Calculated properties

MnSn2Te4 (C2/m, monoclinic)
functional: DFT-PBEsol
lattice constant a: 15.05 Å
lattice constant b: 4.066 Å
lattice constant c: 7.347 Å
density: 6.592 g/cm³
mean distance to the nearest neighbour: 2.810 Å
β of the conventional cell: 115.9 °

TiCu4Te4 (I-42m, tetragonal), Bi-for-Te substitution (Bi(Te)), 1 in 16
functional: DFT (r2SCAN)
lattice constant a: 5.947 Å
lattice constant c: 12.12 Å
mean distance from the doped site to its 5 nearest neighbours: 2.669 Å
change in volume per atom: 0.230 %